According to LDA, Cu2ZrSe2Te (space group #44) has a theoretical minimum direct band gap of 0.426 eV. At the HSE06+D3 level, C2H6Cd (space group P21/c) shows a theoretical minimum direct band gap of 5.054 eV.